crystal; space group; functional; r2SCAN electronic dielectric constant
Zn₂SbN₃; C2/m, no. 12; DFT-r2SCAN; 7.81
VAlN₂; P6₃/mmc, no. 194; DFT-r2SCAN; 14.85
BiLiOTe; P4/nmm, no. 129; DFT-r2SCAN; 9.44
Pd₃Cs₂Te₄; Fmmm, no. 69; DFT-r2SCAN; 8.41
Zn2InAsTe2; Pmn21; DFT-r2SCAN; 9.15
Zr3N4; R-3m; DFT-r2SCAN; 9.68
CdLaPSe; P3m1, no. 156; DFT-r2SCAN; 8.53
Sr3YAlNb4SiO14; P21; DFT-r2SCAN; 5.77